First-principles data

## interstitial hydrogen in amorphous indium hafnium zinc oxide (In:Hf:Zn = 3:1:2), average of all samples
HISS results
remark: a learned potential made the glass; the activation energy is too high, to judge by measurements on In-Ga-Zn oxides
long-range migration barrier from the deepest site (charge +1): 1.37 eV

## interstitial H in amorphous Ga-Zn oxide (Ga:Zn = 1:2), 156-atom sample no. 6
HSE06 results
remark: a learned potential made the glass; the activation energy is too high, to judge by measurements
long-range migration barrier from the deepest site (charge +1): 1.19 eV

## interstitial H in amorphous In-Si oxide (In:Si = 5:1), mean over samples
HSE06 (relaxed in HSE06) results
remark: a learned potential made the glass; the activation energy is too high, to judge by measurements on In-Ga-Zn oxides
long-range migration barrier from the deepest site (charge +1): 1.38 eV